PBEsol predicts that O3-NaCoO₂ (+2% biaxial strain in the (0001) plane) has a length of lattice vector a of 2.948 angstrom, a cell length c of 15.24 angstrom, a density of 4.945 g/cm³, a mean nearest-neighbour (NN) spacing of 2.042 angstrom, a d_min(O–first shell) of 1.944 angstrom and a largest O–ligand distance in the first coordination shell of 1.944 angstrom. In the lab, unstrained NaCoO2 (rhombohedral, ABCABC oxygen packing, R-3m) shows a = 2.88, c = 15.58 Å (powder).
HSE06+D3 gives PS (space group C2/c) a calculated minimum direct band gap of 3.201 eV.
rSCAN predicts that Ti₂NbC₂Si (space group P6₃mc) has a density of states within about 0.4 eV of the Fermi energy of 0.305 states/eV per atom.
MACE-MPA-0+D3(BJ) (machine-learned potential) gives In4Se3S (space group R3m) (+0.5% uniaxial strain along [11-20]) a lowest optical phonon frequency at Γ (imaginary shown as negative) of 17.09 cm^-1.